Calculated properties

At the transition-state theory on rev-vdW-DF2//r2SCAN+rVV10 level, the reaction [C4H10O3P]H* + Hf(NEtMe)4 → [C4H10O3P]Hf(NEtMe)3* + HNEtMe (Hf(NEtMe)4 = tetrakis(ethylmethylamido)hafnium) at a full inhibitor layer of butylphosphonic acid (bound by BuPO3H2 → PC4H10O3* + ½ H2; 5.7 per nm²) on bare Ru(0001) (1.57 nm² cell, gas at 10 Pa) (remark: not checked against measurements; a lower path may exist; from a constrained structure, not a true saddle; the reference layer relaxed to a lower form; with estimated vibrations) shows an Arrhenius activation energy of the reaction from the adsorbed state at 250 °C of 7.17 eV, a log10(k/s⁻¹) from the adsorbed state at 250 °C of -59.3 and a log10 of the fraction of impinging molecules that react at 250 °C of -74.1.

According to ωB97M-V/SMD//B3LYP-D4, HF-mediated Sc–O bond scission in the Sc2O3 model cluster Sc(OH)F(H2O)-OSc(OH)2(H2O) in water (pathway other than the lowest located, new ligand first coordinates at the metal center, 3 additional waters treated explicitly, 1 molar etchant) (remark: this method missed its lab check; the metal has fewer neighbors than in many solids, so may react far more easily than its film; the metal may hold too few waters; ωB97M-V's barriers on metals are below measured ones; forms with a further bridge, which can be much lower, were left out) has a Δ‡G at 25 °C (greatest increase from the reactants or any preceding local minimum) of 49.1 kJ/mol.

At the DFT (r2SCAN) level, GaN (P63mc) with Si on 2.78% of the N sites (1.2×10²¹ cm⁻³) (periodic array of neutral dopants, at the undoped r2SCAN lattice, no spin-orbit coupling) (remark: not checked against measurements; one dopant per cell can't show mixed charge states) shows a number of free carriers per dopant atom in the host bands of 0.00.

At the PBEsol ΔSCF on r2SCAN+rVV10 geometries level, a surface O atom (bonded to Si, and to Si of the adsorbate; 0.5 Å below the adsorbate-free surface's top heavy atom; one of 2 alike) beside the adsorbed product of the step O-H* + O-Si(SiCl3)Cl2* → (O)2Si(SiCl3)Cl* + HCl (earlier: Si2Cl6 binds at O-H and loses Cl as HCl; SiCl3 = trichlorosilyl) on amorphous SiO2 with 4.1 OH per nm² (coverage 0.69 per nm²) (remark: its lab check passed, but had no case like this; one small patch, and a learned potential made the glass; the surface is metastable, as it has a lower form; the product may have lower forms) shows an O 1s core-level binding energy (CLBE, from the surface's pre-adsorption vacuum level, aligned to one measured peak) of 538.15 eV and a ΔEB(O 1s) relative to the substrate line of -0.01 eV.

According to DFT (r2SCAN), an O vacancy holding one H in amorphous InGaZnO4 (cooled at 270 K/ps) (charge -1, with H bonded to Ga at 1.76 Å, In at 2.02 Å, and 2.46 Å from the nearest O) (remark: a learned potential made the glass; this method's wavenumbers just missed their lab check) has a highest harmonic vibrational frequency of H of 1381 cm⁻¹ and a QB(H) of -0.50 e.

According to DFT (PBEsol), perovskite BaTiO3 ((001) film at -1% biaxial strain, space group Cm, pseudocubic axes a ≤ b, single domain at 0 K and fixed strain) (remark: the same calculation in r2SCAN+rVV10 missed its lab check; functionals give different space groups; the cell is polar, so this may be a frozen ferroelectric's response) has a smallest principal component of the static permittivity tensor of 28.4, a second-largest principal static dielectric constant of 119 and a largest eigenvalue of the static dielectric tensor of 173.

According to rev-vdW-DF2, a bilayer of WSSe (Se-W-S from the bottom) on MoSSe (S-Mo-Se from the bottom) in AbA AcA stacking (anion positions in capital letters, lowest plane first, strained to remove the lattice mismatch) (remark: not checked against measurements) has a dipole potential step (upper vacuum relative to lower vacuum) of 41.1 mV.

At the HSE06-D3(BJ)//r2SCAN+rVV10 level, (dimethylamino)dimethyl(octyl)silane adsorbed on amorphous Al2O3 with 7.2 OH per nm² (2.22 nm² cell) (remark: not checked against measurements; crowded by its periodic images; one patch of a glass that a learned potential made; the slab has a lower form) shows a molecular E_ads, negative for exothermic adsorption of -1.79 eV.

According to r2SCAN+rVV10, polar orthorhombic (Pca21) ZrO2 with Ca on 3.12% of the cation sites and compensating vacancies on 1.56% of the O sites ((001) layer biaxially strained by -3%, one Zr31CaO63 quasirandom cell, no configurational averaging) has a cell volume per cation of 32.74 Å^3, an average polar distortion amplitude per anion, measured from the fluorite positions of 0.299 Å and an in-plane film stress, averaged over the two in-plane directions (tensile > 0) of -14.5 GPa.

At the HSE06-D3//r2SCAN+rVV10 level, SOCl2 adsorbed on Si(100)-(2×1), with one H on each dimer atom (coverage 0.85 per nm², intact) (remark: not checked against measurements; at best metastable, as a reacted form is lower in r2SCAN+rVV10) shows an E_slab+ads − E_slab − E_ads,free of -0.43 eV.

According to r2SCAN+rVV10, sphalerite-structure AlN:Gd (4.17 at.% of cations) (0 GPa, Al46Gd2N48 quasirandom supercell, single configuration) (remark: not checked against measurements) has a relative energy (wurtzite phase = 0) of 54.5 meV per formula unit.

At the ωB97M-V//ωB97X-D3(BJ) level, the gas-phase dissociative ionization e⁻ + IrO2(OH) → IrO(OH)⁺ + O + 2 e⁻ (remark: not checked against measurements) shows a thermochemical threshold at 0 K of 13.95 eV.